Calculated properties

According to rev-vdW-DF2, a 2D slab of I6 Mn1 Ti1 (R3) (1 layer) has a largest on-site spin moment of 4.201 μB.